According to PET-OMat-S+D3(BJ) (machine-learned potential), KBaSb in F$\bar{4}$3m has a ΔE$_f$ of -0.7 eV per atom.

According to PBEsol, NbZr$_3$C$_4$ in Pmmm has a compression modulus of 257 GPa.

At the PBEsol level, 2H-YCuO$_2$ (+1.6% uniaxial strain along [0001], other dimensions held) shows a strain-induced change in total energy of 3.388 meV atom⁻¹ and a σ (uniaxial, tension positive) of 4.464 GPa.

At the r2SCAN level, ordered Cd$_{0.8}$Mg$_{0.2}$Se$_{0.2}$Te$_{0.8}$ in I$\bar{4}$m2 (remark: without LO-TO splitting) shows a highest-frequency Γ mode without LO–TO splitting of 274 cm^-1.

At the PBEsol level, Ta$_3$MoGa$_2$C$_2$ in P3m1 shows an elastic modulus C$_{33}$ of 309.3 GPa, an elastic modulus C$_{44}$ of 155.8 GPa, a Poisson's ratio ν$_H$ in the Hill approximation of 0.262, a v$_L$ (polycrystal) of 5.465 km s⁻¹, an isotropic aggregate V$_S$ of 3.106 km s⁻¹ and a Debye temperature from elastic constants of 429.0 K.

At the SevenNet-0 (machine-learned potential) level, LiNi2IO6 in R3 shows a mean atomic volume of 11 Å^3/atom.

According to r2SCAN, Sr$_3$CaS$_3$O in P4/mmm has an electron effective mass of 0.44 mₑ.

At the HSE06 level, Rb$_5$AuO$_2$Te in P4/mmm (on the lattice of Rb5AgO2Te) shows a calculated smallest direct gap of 2.401 eV.

According to HSE06, chalcostibite CuSbS2 in Pnma has a calculated bandgap of 1.6 eV. In experiments on it, the band gap is 1.5 eV (approximate).

According to r2SCAN, Ca3SeC3 in P-6m2 (+2% biaxial strain in the (0001) plane) has a mean atomic volume of 20 Å^3/atom.

According to r2SCAN, LiNbOsSn in F$\bar{4}$3m has a mean atomic volume of 16 Å^3/atom.

According to vdW-DF3-opt2, CsKPb$_2$O$_3$ in C2 has a hole eff. mass (directional harmonic avg.) of 0.366 mₑ and a mixing energy relative to K$_2$Pb$_2$O$_3$ and Cs$_2$Pb$_2$O$_3$ in the I213 structure of 16.64 meV atom⁻¹.